First-principles data

La₂CI₂ [R3̄m] by r²SCAN, of the electrons alone -> n_max − n_min 0.672, refractive index (RI) 2.807
Li₂Ti₄N₅ [P3̄m1] by anisotropic Eliashberg theory in PBEsol -> critical temperature within the anisotropic Migdal–Eliashberg formalism 12.2 K
PtGeSe [Pca2₁] by HSE06 hybrid DFT -> theoretical band gap 0.86 eV
NiZnAl2 [P4/mmm] by r2SCAN meta-GGA -> ΔH_f -0.27 eV per atom
Cu₂MgSiSe₄ [I4̄] by HSE06 hybrid DFT -> net spin moment 0.00 μB per atom
Co2P [Fm-3m] by GGA-PBEsol -> resistivity of a square wire of width 8 nm at 300 K 14.6 uOhm cm
ScZr₂Sn [Cmcm] by a learned potential, quasi-harmonic to first order, on a structure that the potential relaxed and DFT didn't -> orientationally averaged coefficient of linear thermal expansion α at 300 K from a machine-learned interatomic potential 9.4 ×10⁻⁶ K⁻¹, average coefficient of linear thermal expansion between 300 and 1000 K from a machine-learned interatomic potential 9.7 ×10⁻⁶ K⁻¹, mean Grüneisen constant at 300 K using a machine-learned force field 1.52, constant-volume temperature derivative of pressure at 300 K from a machine-learned force field 2.73 MPa/K, linear thermal expansion coefficient along the a axis at 300 K from a machine-learning potential 6.1 ×10⁻⁶ K⁻¹, MLIP-predicted axial thermal expansion coefficient α_b at 300 K 13.8 ×10⁻⁶ K⁻¹
lithium calcium silicate (Li₂CaSiO₄) [Pmc2₁] by DD-r²SCANH -> theoretical band gap 9.07 eV
BaSrTiO4 [I4mm] by HSE06 hybrid DFT -> theoretical smallest direct gap 3.63 eV, density ρ 5.56 g/cm³, formation energy with respect to competing phases 34 meV/atom
LiZnAl2 [P4/mmm] by linear response in r²SCAN -> r2SCAN electron-phonon coupling strength 0.41
NiSiP [P21/c] by r2SCAN meta-GGA -> theoretical band gap 0.00 eV
LaCuGa3 [I4mm] by r2SCAN meta-GGA -> r2SCAN square-wire resistivity ρ (w = 8 nm, T = 300 K) 39.9 uOhm cm
BaZn₄As₂ [Cmmm] by r²SCAN+rVV10 -> average volume per atom 20.0 Å3/atom
Li3WO3N [R3m] by r2SCAN meta-GGA -> net spin moment 0.00 μB per atom
BaZr₂SnO₆ [R3m] by r²SCAN+rVV10 -> m*_DOS,e 2.08 m0, minimum directional electron effective mass 0.94 m0, largest principal value of the conduction-band effective mass tensor 1.02 m0, energy of the next band above the CBM at the same k-point, relative to the CBM 0.00 eV, hole density-of-states effective mass 7.83 m0, effective hole mass m_h* along the direction of smallest mass 1.18 m0
CuGa₂S₃Br [Cm] by r2SCAN meta-GGA -> density ρ 4.16 g/cm³, formation energy with respect to competing phases 28 meV/atom, crystal binding energy relative to isolated atoms 3.59 eV per atom